DFT results

When a wurtzite-phase GaN (0001) layer between two grounded Re (0001) contacts (8 cation planes thick, hcp Re strained to fit the film, abrupt single-domain model) is calculated with PBEsol on r2SCAN+rVV10 geometries (remark: not checked against measurements; a band edge may be pinned at the Fermi level), the E⊥ in the film (normal to the film plane, negative if opposing P) is 4.8 MV/cm.
When a Ru atom (in C5H5Ru; bonded to 5 C, and to 4 Mo of the surface) of the adsorbed product of the step RuCp2 → Ru(C5H5)* + C5H5* on adsorbate-free Mo(110) (coverage 0.89 per nm²) is calculated with r2SCAN+rVV10 (remark: the product may have lower forms), the shortest Ru-C bond distance is 2.30 Å, the max. Ru-C bond distance is 2.34 Å, the shortest Ru–Mo_surf bond distance is 2.41 Å, the longest adsorbate–surface Ru–Mo bond is 2.87 Å and the height along the surface normal, measured from the adsorbate-free slab's topmost heavy atom is 1.9 Å.
When the gas-phase reaction GeEt4 + NH3 → GeEt3(NH2) + C2H6 is calculated with PBE0-D3(BJ) (remark: not checked against measurements), the reaction enthalpy change, ΔH_rxn (298 K) is -21.6 kJ/mol and the reaction entropy at a temperature of 298 K and a pressure of 1 bar is 23 J/(mol K).
We ran r2SCAN+rVV10 on an N atom (bonded to 2 H and C, and to Al of the surface) of intact adsorbed MeNH2 on bare NiAl(110) (coverage 1.08 per nm²) and found that its length of the N–H bond is 1.02 Å, its length of the N–C bond is 1.48 Å, its adsorbate–surface N–Al bond length is 2.07 Å and its height along the surface normal, measured from the adsorbate-free slab's topmost heavy atom is 2.2 Å.
We ran r2SCAN meta-GGA on Al-Lu divacancy in Al3Lu in Pm-3m (remark: this method missed its lab check on diffusion in compounds) and found that its E_f,eff (300 °C, stoichiometric composition) is 2.64 eV.
When the reaction C6H13S* → C6H13* + S* at a full inhibitor layer of hexanethiol (bound by HexSH → C6H13S* + ½ H2; 6.1 per nm²) on clean tungsten (110) surface (1.48 nm² cell) is calculated with transition-state theory on optB88-vdW//r2SCAN+rVV10 (remark: r2SCAN+rVV10 missed its lab check on layers' densities and losses; the loss may only thin the layer; the product can fall back, so it assumes a further step that takes 1 s; the products may lie far above their lowest places; the reference surface relaxed to a lower form), the log10 of the net rate per site in s⁻¹ at 150 °C, ignoring competing reactions is 0.9, the log10 of the net rate per site in s⁻¹ at 250 °C, ignoring competing reactions is 0.7, the log10 of the net rate per site in s⁻¹ at 350 °C, ignoring competing reactions is 0.6 and the log10 of the net rate per site in s⁻¹ at 450 °C, ignoring competing reactions is 0.5.
We ran optB88-vdW//rev-vdW-DF2 on the decomposition of adsorbed MoO2Br2 to adsorbed MoOBr2 and adsorbed O on the silicon-terminated (10-11) face of hexagonal MoSi2 (remark: this method puts whole depositions too far uphill) and found that its reaction energy with each species adsorbed separately is -0.56 eV.
When SiH2Cl2/δ-Ni2Si(100) (Ni-terminated, axes b < a < c) is calculated with r2SCAN+rVV10//rev-vdW-DF2 (remark: the same calculation in rev-vdW-DF2 missed its lab check on binding energies), the Gibbs free energy change on adsorption (harmonic) at 200 °C and 10 Pa is -0.92 eV, the Gibbs free energy change on adsorption (harmonic) at 300 °C and 10 Pa is -0.67 eV and the Gibbs free energy change on adsorption (harmonic) at 400 °C and 10 Pa is -0.42 eV.
When the etch step (*Si)3Si• + SF4(g) → (*Si)3SiF + SF3(g) (the dangling bond taking F from SF4) on Si(111) with a monolayer of H (one on each outermost Si atom) (1.15 nm² cell) is calculated with transition-state theory on HSE06-D3(BJ)//r2SCAN+rVV10 with a ωB97M-V cluster correction (remark: r2SCAN+rVV10 missed its lab check on barriers; semilocal DFT tends to lower or remove radicals' barriers), the common logarithm of the rate in s⁻¹ per empty site for crossing the barrier from the gas at 1 Torr and 25 °C is -2.0, the common logarithm of the rate in s⁻¹ per empty site for crossing the barrier from the gas at 1 Torr and 250 °C is -0.4, the common logarithm of the rate in s⁻¹ per empty site for crossing the barrier from the gas at 1 Torr and 600 °C is 0.7, the log10(k/s⁻¹) for barrier crossing from the adsorbed state at 25 °C is 5.4, the log10(k/s⁻¹) for barrier crossing from the adsorbed state at 250 °C is 8.7 and the log10(k/s⁻¹) for barrier crossing from the adsorbed state at 600 °C is 10.5.
When N on O's site next to S on O's site in α-quartz SiO2 in P3221 (charge +1) is calculated with r2SCAN meta-GGA, the Bader charge of one O atom 4.5 Å from the defect center is -1.60 e.
We ran LAK on orthorhombic Cs5Cd2Tl11 in Amm2, #38 (r2SCAN structure, axes a < c < b) and found that its G/A (ballistic) across (001) is 0.0331 ×10¹⁵ S/m², its G/A (ballistic) across (100) is 0.215 ×10¹⁵ S/m², its G/A (ballistic) across (010) is 0.0451 ×10¹⁵ S/m², its G/A (ballistic) across (110) is 0.206 ×10¹⁵ S/m², its G/A (ballistic) across (101) is 0.199 ×10¹⁵ S/m² and its G/A (ballistic) across (011) is 0.0374 ×10¹⁵ S/m².
We ran r2SCAN+rVV10 on a free-standing (011) film of 8 cation layers cut from polar orthorhombic (Pca21) HfO2 (polar axis c, in-plane lattice relaxed, with areas as cut, with 1 × (OH⁻ added on the positive face and H⁺ added on the negative face) per 37 Å² cell) (remark: not checked against measurements) and found that its distance between cation planes 1 and 2, counting from the positively polarised side is 1.384 Å, its distance between cation planes 2 and 3, counting from the positively polarised side is 1.984 Å, its distance between cation planes 3 and 4, counting from the positively polarised side is 1.741 Å, its distance between cation planes 4 and 5, counting from the positively polarised side is 1.831 Å, its distance between cation planes 5 and 6, counting from the positively polarised side is 1.756 Å and its distance between cation planes 6 and 7, counting from the positively polarised side is 1.871 Å.